First-principles data

Task: estimate the PBEsol on r2SCAN+rVV10 geometries result for an anatase TiO2/GeO2 (100) superlattice (2 and 2 cation planes in turn, stress-free, space group Pmna, the ideal anatase cell's axes) (remark: this method missed its lab check).
Answer: ε∞ along a 5.27, ion-clamped dielectric constant along b 5.40 and ε∞ (E ∥ c) 5.24

Task: estimate the LDA result for rutile TiO2 with 2 Ti replaced by Ga and 1 by W in a supercell of 16 formula units (energetically lowest arrangement found, zero-stress geometry, Fmm2, a_rutile ≤ b_rutile (ideal rutile cell)) (remark: the same calculation in PBEsol on the r2SCAN+rVV10 structure missed its lab check).
Answer: ε∞ along a 6.88, ion-clamped dielectric constant along b 6.88 and ε∞ (E ∥ c) 8.12

Task: estimate the LDA result for a MgO/ZnO superlattice (rock salt, (001) orientation) (alternating 2 and 2 cation layers, zero stress, space group P4/nmm, pseudocubic axes with a ≤ b) (remark: the same calculation in PBEsol on the r2SCAN+rVV10 structure missed its lab check).
Answer: ε∞ along a 4.11, ion-clamped dielectric constant along b 4.11 and ε∞ (E ∥ c) 3.92

Q: What does LDA give for rocksalt MgO with 4 Sc_Mg and 2 V_Mg per 16 f.u. (stress-free C2/m structure, most stable ordering found, pseudocubic frame with a ≤ b ≤ c) (remark: the same calculation in PBEsol on the r2SCAN+rVV10 structure missed its lab check)?
A: The ε∞ along a is 3.64, the ion-clamped dielectric constant along b is 3.64 and the ε∞ (E ∥ c) is 3.66.